| Compound | Space group | System | Theory | Remark | Result |
|---|---|---|---|---|---|
| Cu4La3P4 | Immm | neutral interstitial C atom, 33-atom supercell, referenced to the pure elements | DFT (r2SCAN) | - | formation energy 2.24 eV |
| Sr2Zn3InAl4 | P-4m2 | neutral Al vacancy (site 2 of 3), 30-atom cell | WC | - | density of states within about 0.4 eV of the Fermi level 0.376 states/eV per atom |
| corundum-type Ti2O3 | R-3c | Pd substituting for Ti, 1 in 16 | DFT (r2SCAN) | - | density of states within about 0.4 eV of the Fermi level 0.472 states/eV per atom |
| Hf3Sn2S2Se8 | P-3m1 | Ga substituting for Sn, 1 in 6 | HISS | doubtful: the run may have ended in a false, metastable or unconverged electronic or spin state | calculated widest gap near the Fermi level 0.898 eV; calculated gap between filled and empty levels 0.000 eV; net spin moment of the cell 0.000 μB; largest spin moment on one atom 0.079 μB |
| (11-20)-oriented BiCl6CsMn surface | P312 | film thickness 10.2 Å | AM05 | - | largest spin moment on one atom 4.492 μB |
| CoAuSn6 | R-3 | Ni substituting for Co, 1 in 4 | r²SCAN+rVV10 | - | substitution energy -0.78 eV |
| AsBiMg2O6 | Cmcm | Cl-on-O substitution (4-fold site), substituted fraction x = 1/24 | DFT (LDA) | doubtful | net spin moment of the cell 0.002 μB; largest spin moment on one atom 0.000 μB |
| CaSnP2O8 | C2/m | - | DFT (r2SCAN) | - | lattice constant a 7.991 Å; lattice constant b 5.277 Å; lattice constant c 7.184 Å; density 3.825 g/cm³; mean distance to the nearest neighbour 1.636 Å; mean distance from Ca to its 6 nearest neighbours 2.430 Å |
| Ba3MgO | Pm-3m | - | hybrid DFT (HSE06) | - | Poisson's ratio (Hill average) 0.377; longitudinal speed of sound in a polycrystal 2.939 km/s; transverse speed of sound in a polycrystal 1.307 km/s; elastic Debye temperature 133.9 K |
| Hf2Ir3Mg | P4/mmm | - | MACE-MPA-0 (machine-learned potential) | doubtful: it relaxed to a cell whose proportions differ from the given one's by over 8% | shear modulus (Hill average) 36.27 GPa; Young's modulus (Hill average) 101.7 GPa; elastic constant C11 190.5 GPa; elastic constant C12 184.2 GPa; elastic constant C13 135.4 GPa; elastic constant C33 253.6 GPa |
| (001)-oriented PdPt2Ta surface | Pmmn | film thickness 14.5 Å | r²SCAN+SOC | - | surface energy 1.95 J/m² |
| InSbSn2Te5 | P21 | two-dimensional structure, 2-layer stack | DFT (r2SCAN) | doubtful: differences from other cells or methods may come from unequal k-meshes, smearings or other settings | electron effective mass 0.41 electron masses |
| AgAl3Ni2 | P3m1 | - | PET-OMat-S (machine-learned potential) | - | lowest optical phonon at the zone centre (negative if imaginary) 61.62 cm⁻¹ |
| Co4Mo4Rh7Ru | Fmm2 | - | DFT (PBEsol) | - | bulk modulus 298 GPa |
| WPt2Ge3 | Pmc21 | (010) surface, 9.3 Å film | hybrid DFT (HSE06) | - | work function 4.62 eV |
| BaMgAgGa | R3m | neutral Ba interstitial, 32-atom cell | PBEsol+D3(BJ) | - | density of states within about 0.4 eV of the Fermi level 0.632 states/eV per atom |